DFT results

LDA run on CaPbSn2O6 (P4/mmm) (remark: doubtful: it includes the strain energy of another functional's geometry) finished: total energy with respect to the Pmm2 structure = 27.21 meV per atom